Calculated properties

crystal	system	method	remark	Bader charge of Ru (ground state) [e]	Bader charge of Ru (with the core hole, counting its charge) [e]
Ru(0001), with a quarter layer of O in hcp hollows (2×2)	surface Ru atom (bonded to 9 Ru, and to C of the adsorbate; 1.2 Å below the adsorbate-free surface's top heavy atom) beside the adsorbed product of the step Pt(MeCp)Me3 → C9H15Pt* + H* (Pt(MeCp)Me3 dissociates at a C-H bond of the ring's methyl), coverage 0.99 per nm²	r2SCAN on r2SCAN+rVV10 geometries	the product may have lower forms	0.07	-0.21